InS (R3m) by r2SCAN+rVV10 -> density 4.63 g/cm³, atomisation energy per atom 3.55 eV/atom; vs lab value: InS (Pnnm): density 5.18 g/cm³
MoTeO5 (Ima2) by evGW0 -> computed bandgap 4.44 eV